Computed values

Task: estimate the r²SCAN+rVV10 result for single Ni atom on a suspended 1T-PtSe2 monolayer containing a single Pt vacancy (at its adsorption site for approach from above) (remark: this method missed its lab check).
Answer: height above the sheet's mid-plane 0.52 Å

Task: estimate the r²SCAN+rVV10 result for one Ta atom on free-standing monolayer 1T-PtSe2 with one Pt vacancy (where it lands from below) (remark: this method missed its lab check; the atom pulls one of the sheet's from its place).
Answer: height above the sheet's mid-plane 0.09 Å

Q: What does r²SCAN+rVV10 give for one Pt atom on free-standing monolayer h-BN with a single N vacancy (where it lands from below) (remark: this method missed its lab check)?
A: The height above the sheet's mid-plane is -1.51 Å.

Q: What does r²SCAN+rVV10 give for lone chromium atom on a free-standing one-layer 1H-WSe2 membrane with one missing Se atom in the top face (adsorbed state for incidence from below) (remark: this method missed its lab check)?
A: The height above the sheet's mid-plane is -3.25 Å.

Q: What does r²SCAN+rVV10 give for lone aluminum atom on a free-standing one-layer 1H-MoSe2 membrane with one missing Se atom in the top face (adsorbed state for incidence from below) (remark: this method missed its lab check)?
A: The height above the sheet's mid-plane is -3.42 Å.

Task: estimate the r²SCAN+rVV10 result for single Zr atom on free-standing monolayer 1H-MoS2 with a V_MoS3 vacancy complex (one Mo and three neighbouring S, cut from the upper face) (at its adsorption site for approach from above) (remark: this method missed its lab check).
Answer: height above the sheet's mid-plane -0.10 Å

Task: estimate the r²SCAN+rVV10 result for single Li atom on free-standing monolayer 1H-MoSe2 with a V_MoSe3 vacancy complex (one Mo and three neighbouring Se, cut from the upper face) (adsorbed state for incidence from below) (remark: this method missed its lab check).
Answer: height above the sheet's mid-plane -1.98 Å

Q: What does r²SCAN+rVV10 give for single Al atom on a suspended 1T-PtSe2 monolayer containing a single Pt vacancy (at its adsorption site for approach from above) (remark: this method missed its lab check)?
A: The height above the sheet's mid-plane is 2.81 Å.

Q: What does r²SCAN+rVV10 give for one Y atom on free-standing monolayer 1H-WS2 with a vacancy of one W and three of its S neighbours (cut from the upper face) (at the transition state for passing through)?
A: The height above the sheet's mid-plane is -0.76 Å, the Bader charge of Y is 1.74 e, the Hirshfeld moment of Y is 0.12 μB, the net spin moment is 1 μB, the shortest Y-S distance is 2.53 Å and the shortest Y-W distance is 3.15 Å.

Q: What does r²SCAN+rVV10 give for lone titanium atom on a free-standing one-layer 1H-WSe2 membrane with one missing Se atom in the top face (transition state for permeation through the layer)?
A: The height above the sheet's mid-plane is 0.41 Å, the Bader charge of Ti is 1.30 e, the Hirshfeld moment of Ti is 0.16 μB, the net spin moment is 0 μB, the shortest Ti-Se distance is 2.40 Å and the shortest Ti-W distance is 2.48 Å.

Task: estimate the r²SCAN+rVV10 result for single W atom on freestanding 1T-PtSe2 monolayer with one Se vacancy in the top Se layer (at its energetically most favourable site) (remark: a lower state that displaces an atom of the sheet isn't counted).
Answer: height above the sheet's mid-plane 0.08 Å, Bader charge of W 1.43 e, Hirshfeld moment of W 0.00 μB, net spin moment 0 μB, shortest W-Pt distance 2.34 Å and shortest W-Se distance 2.52 Å

Task: estimate the r²SCAN+rVV10 result for single Ga atom on freestanding GaSe monolayer with one Se vacancy in the top Se layer (at its energetically most favourable site).
Answer: height above the sheet's mid-plane 1.56 Å, Bader charge of Ga 0.08 e, Hirshfeld moment of Ga 0.25 μB, net spin moment 1 μB and shortest Ga-Ga distance 2.36 Å